DFT results

When Ti₂ZnN MAX phase is calculated with optB88-vdW, the density of states within about 0.2 eV of the Fermi level is 0.581 states/eV per atom. We ran AM05 on TaNb2Ni2Al7 (space group Cm) (at 16 GPa) and found that its calculated band gap is 0.00 eV. When orthorhombic La₃Pd₄Zn₄ (space group Immm, no. 71) is calculated with r²SCAN, the density of states within about 0.4 eV of the Fermi level is 0.514 states/eV per atom, the shear modulus (Hill average) is 18.16 GPa, the Young's modulus (Hill average) is 50.89 GPa, the Poisson's ratio (Hill average) is 0.401, the longitudinal speed of sound in a polycrystal is 3.679 km/s and the transverse speed of sound in a polycrystal is 1.493 km/s. When monoclinic K₂I₃Br (space group C2/m, no. 12) is calculated with TASK (remark: doubtful), the hole mass (harmonic mean over directions) is 2.055 m_e. We ran mBEEF on tetragonal Pb₂SnZnTe₄ (space group P4/mmm, no. 123) (P = 8 GPa) and found that its density of states within about 0.2 eV of the Fermi level is 0.194 states/eV per atom. When tetragonal In₄GeSb₂Te (space group I4̄2m, no. 121) is calculated with SG4, the bulk modulus is 43 GPa. We ran r²SCAN on HgScAlSe2Te2 (space group C2) and found that its formation energy is -0.84 eV per atom. We ran SevenNet-0 (machine-learned potential) on Na3AuTe2 (space group I4132) and found that its shear modulus (Hill average) is 5.19 GPa, its Young's modulus (Hill average) is 13.69 GPa, its elastic constant C11 is 18.93 GPa, its elastic constant C12 is 9.46 GPa, its elastic constant C44 is 5.51 GPa and its Poisson's ratio (Hill average) is 0.319.